Computed values

## rhombohedral Y3InN4 [R-3m], substitutional Cd impurity at the Y site (Cd_Y) (site 1 of 2), 1 in 12
LDA results
remark: doubtful: it includes the strain energy of another functional's geometry
energy of substitution: 5.71 eV